Calculated properties

Within LC-ωPBE-D3(BJ)/SMD//B3LYP-D4, H3PO4-promoted aqueous hydrolysis of the Si-H bond of the native-oxide-on-silicon model cluster Si(OSiH3)2(SiH3)-H (3 additional explicit water molecules, 1 M etchant, associative mechanism) (remark: this method missed its lab check) is found to have a ΔG_RC relative to isolated reactants (T = 25 °C) of 26.9 kJ/mol, a free energy of TS1 with respect to the isolated reactants at 25 °C (Si–O formation with 2 H transfers) of 86.0 kJ/mol, a Gibbs energy of the addition intermediate at 25 °C measured from the isolated reactants of 67.0 kJ/mol, a ΔG(TS2, Si–H cleavage + H transfer) vs. separated reactants at 25 °C of 101.0 kJ/mol and a Gibbs free energy of the product complex relative to the separated reactants at 25 °C of -50.1 kJ/mol.
Within DD-r2SCAN, copper at the zirconium position in monoclinic ZrO2 in P21/c (M_tot = 0 μ_B at q = -1, M_tot = 1 μ_B at q = -2) (remark: the spin is unsure; such barriers missed their lab check, and real ones can be far lower) is found to have a classical electron capture barrier at charge -1 from the configuration coordinate diagram of 2.27 eV and a non-radiative electron-capture barrier by Marcus theory, starting from charge state -1 of 2.18 eV.
Within HSE06, Ca on Hf's site next to interstitial Li in monoclinic HfO2 in P21/c (charge 0, spin 1/2, about C1 symmetry, nucleus: O with 2 Hf at 2.07 to 2.12 Å, 1 O at 2.29 Å and 1 Ca at 2.36 Å, with the most spin) (remark: this charge is never the stable one) is found to have a principal component of A(¹⁷O) with the smallest absolute value of 29.0 MHz, a ¹⁷O principal hyperfine coupling constant (middle by magnitude) of 30.8 MHz, a ¹⁷O principal hyperfine coupling constant (largest in magnitude) of -244 MHz and a core-polarization contribution to the ¹⁷O isotropic hyperfine coupling constant of 78.1 MHz.
Within LAK with a full core hole on r2SCAN geometries, an O atom (neighbours Zn at 1.97 Å (which has 4 O), Zn at 2.07 Å (5 O), In at 2.13 Å (6 O), In at 2.29 Å (6 O)) in amorphous phase of In-Ga-Zn-O with 1:1:2 cation stoichiometry (quenched structure 8, no defects, broadening of 1 eV, energy axis shifted so the ZnO peak matches experiment) (remark: such values missed their lab check; a learned potential made the glass) is found to have an O K-edge XANES onset energy at σ = 0.25 Mb of 531.70 eV, a centroid energy of the O K-edge absorption spectrum between 528 and 548 eV of 538.23 eV, a location of the 1st of 3 maxima in the O K-edge absorption cross-section of 533.4 eV, an energy position of oxygen K-edge XANES peak 2 of 3 of 537.4 eV and an O K-edge absorption peak energy (3rd of 3 peaks) of 546.3 eV.